First-principles data

Er2In2S [R-3m] / SevenNet-l3i5 (machine-learned potential) / cell volume per atom 26 A^3/atom
Sc3In2YN6 [P-3m1] / r2SCAN / hole effective mass mh* harmonically averaged over directions 0.437 m_e
Rh4Sn7Pb [P-43m] / MACE-MPA-0 (machine-learned potential) / shear sound speed (polycrystalline) 1.650 km s⁻¹ / θD from elastic constants 197.0 K
Ag2InGaSe2Te2 [C2] / DD-PBE0 / computed bandgap energy 0.9 eV